Calculated properties

Calculations on the (11-20) surface of Mg2Mo3O8 [P63mc] with r²SCAN+U yield an ionization energy of 6.06 eV. With r2SCAN meta-GGA, we obtain for a (100)-oriented surface of CO$_4$Si$_3$ [Cmcm] an ionization energy of 6.35 eV. With r2SCAN meta-GGA, we obtain for a (0001)-oriented surface of Be$_2$HfN$_2$ [P6$_3$/mmc] an ionization energy of 2.94 eV. Calculations on the (001) surface of NaGaO2 [Pnma] with r²SCAN+rVV10 yield an ionization energy of 4.47 eV. Calculations on a (11-1)-oriented surface of PbO (lead monoxide) [C2/c] with r2SCAN meta-GGA yield an ionization energy of 5.10 eV. With r²SCAN+rVV10, we obtain for the (100) surface of SnTe [Pnma] an ionization energy of 4.32 eV. Calculations on the (100) surface of CaTe2O5 [P21/c] with r2SCAN meta-GGA yield an ionization energy of 6.97 eV. With r2SCAN meta-GGA, we obtain for a (100)-oriented surface of H$_6$IrLi$_3$ [Im-3m] an ionization energy of 5.60 eV. Calculations on the (11-1) surface of Sc7VO12 [C2/c] with r2SCAN meta-GGA yield an ionization energy of 3.87 eV. Calculations on a (001)-oriented surface of MgS$_3$Sn$_2$ [Pnma] with r2SCAN meta-GGA yield an ionization energy of 5.94 eV. Calculations on a (001)-oriented surface of Al$_2$O$_4$V [Imma] with r2SCAN meta-GGA yield an ionization energy of 5.73 eV. Calculations on the (211) surface of Hg2Ta2O7 [Fd-3m] with r²SCAN+rVV10 yield an ionization energy of 7.50 eV.